DFT (LDA) run on TiSnS4 (Imma, orthorhombic), (110) surface plane, 5.1 Å thick layer finished: γ_surf = 0.51 J m-2
MACE-MPA-0 (machine-learned potential) run on Co2PdNi (R-3m, rhombohedral) finished: formation enthalpy = 0.06 eV per atom
DFT-PBEsol run on TiMo3CN3 (P3m1), P substituting for C, 1 in 4 finished: substitutional energy = 0.97 eV
DFT-PBE run on ordered Zr0.5Ti0.5O2 (P2/c, monoclinic) finished: shortest nearest-neighbor distance = 1.933 Å